Within DFT (PBEsol), MgPbZn2Te4 (Amm2) is found to have an atomic volume of 33.5 Å3/atom.